First-principles data

AuIrMg2 [P4/mmm, No. 123] by r²SCAN => g(EF) 0.31 per eV per atom
ZnLaGe [P63/mmc, No. 194] by r²SCAN => g(EF) 0.33 per eV per atom
IrRh [C2/m, No. 12] by r²SCAN => g(EF) 1.27 per eV per atom
Ti4VRh3 [I4/mmm] by r²SCAN => g(EF) 0.37 per eV per atom
BaYPt2P2 [P-3m1] by r²SCAN => g(EF) 0.19 per eV per atom
AuZr4GeC2 [P-6m2, No. 187] by r²SCAN => g(EF) 0.46 per eV per atom
TbCo2Ge2 [I4/mmm] by r²SCAN => g(EF) 0.49 per eV per atom
LaCu6 [P21/c] by r²SCAN => g(EF) 0.42 per eV per atom
TlHfH2Cl8 [C2/m] by r2SCAN+rVV10 => g(EF) 0.13 per eV per atom
Ta2TiB2 [P4/mbm, No. 127] by r²SCAN => g(EF) 0.58 per eV per atom
Bi2CuHfS5 [Cmc21] by r2SCAN+rVV10 => g(EF) 0.20 per eV per atom
Pd2GdO4 [I41/a, No. 88] by r²SCAN => g(EF) 0.46 per eV per atom